bare Ir(111), surface Ir atom (bonded to 9 Ir, and to Zn of the adsorbate; level with the adsorbate-free surface's top heavy atom; one of 3 alike) beside the adsorbed product of the step ZnEt* → Zn* + Et* (earlier: ZnEt2 dissociates at its bond to Et), coverage 0.98 per nm²
functional: RPBE ΔSCF on r2SCAN+rVV10 geometries
remark: its lab check passed, but had no case like this; the product may have lower forms
Ir 4f7/2 core-level binding energy (CLBE, Fermi-level reference, aligned to one measured peak): 60.31 eV
binding energy offset of the iridium 4f7/2 photoemission peak from the substrate's own peak: -0.50 eV